Computed values

Formula & Symmetry & Case & Functional & Remark & Result \\
\hline
F/Si(110) at a coverage of one F on every top-layer Si atom & - & etch step (*Si)(*SiF)SiF2 + H2O(g) → (*Si)SiF2(OH) + *SiHF (H2O breaking the Si-Si chain bond; once the site has reacted with 1 F2), 1.25 nm² cell & HSE06-D3(BJ)//r2SCAN+rVV10 with a ωB97M-V cluster correction & r2SCAN+rVV10 missed its lab check on barriers & ΔE‡ relative to the adsorbed reactants 1.77 eV; barrier height relative to the separated reactants 1.30 eV; back-reaction barrier 2.22 eV \\
polar orthorhombic (Pca21) Hf0.75Zr0.25O2 with Ti on 3.12% of the cation sites & - & stress-free, one quasi-random Hf23Zr8TiO64 cell, uniform polarization reversal through the tetragonal structure & r²SCAN & not checked against measurements & ΔE$_{sw}$ (switching barrier) 63.4 meV per formula unit; reaction energy of polarization switching, E$_{final}$ − E$_{initial}$, without dopant rearrangement -0.8 meV per formula unit; P$_{s}$ along c (ΔP/2) 51.6 μC/cm2 \\
w-aluminum nitride & - & Pt on the Al site (Pt$_\text{Al}$), charge -1, spin 1, about Cs symmetry, nucleus: Al with 4 N at 1.85 to 1.90 Å, 3.1 Å from the atom with the most spin, mean of 2 alike & DD-PBE0 on HSE06 geometries & the isotropic part lacks core polarization & isotropic hyperfine parameter a for ²⁷Al -4.50 MHz; axial part b of the aluminum-27 hyperfine interaction (A∥ = A$_{iso}$ + 2b) -0.35 MHz \\
In adatom on adsorbate-free, siloxane-terminated α-quartz SiO$_{2}$(0001), single-adatom limit & - & - & PBEsol & the same calculation in r2SCAN+rVV10 missed its lab check on barriers & hopping diffusion barrier E$_{hop}$ along the lowest-barrier direction 0.057 eV \\
ferroelectric orthorhombic hafnium oxide & - & C–C complex (C$_\text{O}$–C$_\text{O}$), charge -1, spin 1/2, on the O site with 4 Hf at a mean 2.18 Å and the O site with 4 Hf at a mean 2.18 Å, about C1 symmetry, nucleus: Hf with 6 O at 2.05 to 2.27 Å and 1 C at 2.33 Å, 3.56 Å from the atom with the most spin & HSE06 & hardly checked against measurements for such a metal; the electron may be partly the host's own; the orbital term is left out, and may be large; the isotropic part lacks core polarization & ¹⁷⁷Hf A-tensor eigenvalue of smallest magnitude 70.8 MHz; hafnium-177 hyperfine interaction tensor eigenvalue with the middle absolute value 73.5 MHz; hafnium-177 hyperfine interaction tensor eigenvalue farthest from zero 84.6 MHz \\
titanium disilicide & #63 & In on the Si site (In$_\text{Si}$), the lowest of the inequivalent sites & PBEsol on r2SCAN geometries & not checked against measurements & defect formation energy of dissolved In, chemical potentials fixed by bulk In and bulk Si 1.44 eV \\
monoclinic zirconia & #14 & Ga–Sc complex (Ga$_\text{Zr}$–Sc$_\text{Zr}$), charge -1, spin 1/2, about C1 symmetry, nucleus: O with 3 Zr at 2.05 to 2.20 Å, 2.73 Å from the atom with the most spin & r2SCAN on HSE06 geometries & this charge is never the stable one; the sign means little, as η is near 1 & ¹⁷O quadrupolar coupling constant C$_{Q}$ 1.09 MHz \\
CCHC on O-precovered Ir(211) (5.5 O/nm²) & - & 1.09 nm² cell & optB88-vdW//rev-vdW-DF2 & the same calculation in rev-vdW-DF2 missed its lab check on clean surfaces & formation energy w.r.t. CH$_{4}$(g) + H$_{2}$(g) 4.12 eV; change in adsorbate binding energy from the clean surface (positive = weakened, negative = strengthened) 0.75 eV \\